Simulation summary

| compound | symmetry | functional | avg. NN distance at the Ag site (12 neighbors) [angstrom] |
|---|---|---|---|
| RbAgI<sub>2</sub>O<sub>6</sub> | Pm, #6 | PBEsol | 3.107 |